Calculated properties

Calculations on Mo(CO)6 adsorbed on a full inhibitor layer of isopropanol (bound by iPrOH → C3H7O* + ½ H2; 5.0 per nm²) on TiN(100) (clean surface) (1.78 nm² cell) with transition-state theory on optB88-vdW//r2SCAN+rVV10 (remark: not checked against measurements; its electronic state is in doubt; with estimated vibrations) yield a log10 k_des (k_des in s⁻¹) for desorption of the intact molecule at 150 °C of 11.4, a log10 k_des (k_des in s⁻¹) for desorption of the intact molecule at 250 °C of 12.4 and a log10 k_des (k_des in s⁻¹) for desorption of the intact molecule at 350 °C of 13.0.